Computed values

[DFT-r2SCAN] monoclinic In₃₁IrSb₃₂ [Cm, #8]: volume per atom = 35.0 Å^3/atom
[r2SCAN+U] tetragonal ThPb₂O₄ [P4/nmm, #129]: volume per atom = 18.4 Å^3/atom
[DFT-r2SCAN] triclinic Cu₁₇S₈ [P1̄, #2]: volume per atom = 15.4 Å^3/atom
[DFT-r2SCAN] cubic Al₄Mg₁₉Ra₆ [F4̄3m, #216]: volume per atom = 29.6 Å^3/atom